DFT results

| Formula | Symmetry | System | Functional | Remark | Result |
|---|---|---|---|---|---|
| Pd8Al | C2/m, No. 12 | using the Au8Al cell parameters | BLYP | doubtful | density of states within about 0.2 eV of the Fermi level 1.268 states/eV per atom |
| Ti9Al3C2N | P-3m1, No. 164 | -3.6% (10-10) biaxial strain | MACE-MPA-0 (machine-learned potential) | - | energy relative to the unstrained cell 37.35 meV/atom; mean in-plane stress, positive in tension -12.46 GPa |
| CClP | I4mm, No. 107 | pressure: 1.5 GPa | r2SCAN+D3(BJ) | - | mean electron mass 0.85 m_e |
| AuCuSO | R3m, No. 160 | - | DFT-PBEsol | - | density 7.424 g/cm³; mean distance to the nearest neighbour 1.993 Å; lattice constant a 3.651 Å; lattice constant c 17.93 Å; mean distance from the Au site to its 3 nearest neighbours 2.311 Å |